Simulation summary

Mo2Se3Te (space group P3m1), neutral Se vacancy (site 3 of 3), 24-atom cell by PBE+D3(BJ) => total spin moment per cell 0.026 Bohr magnetons, highest spin moment of any atom 0.008 Bohr magnetons
ZrNi5 (space group #216), neutral vacant nickel site (Va(Ni)) (6-fold site), 24-atom cell by optB88-vdW => total spin moment per cell 0.004 Bohr magnetons, highest spin moment of any atom 0.002 Bohr magnetons
ordered AlP0.75Sb0.25 (space group #38), neutral antisite antimony on the aluminum sublattice (Sb(Al)) (next to 2 P and 2 Sb), 32-atom cell by hybrid DFT (HSE06) (remark: doubtful) => total spin moment per cell 0.485 Bohr magnetons, highest spin moment of any atom 0.049 Bohr magnetons
BiIn3O6 (space group R3), Ce substituting for In (site 1 of 3), 1 in 9 by DFT (PBEsol) (remark: doubtful: the moment doesn't fit the electron count, so bands are partly filled on this k-mesh) => total spin moment per cell 0.528 Bohr magnetons, highest spin moment of any atom 0.551 Bohr magnetons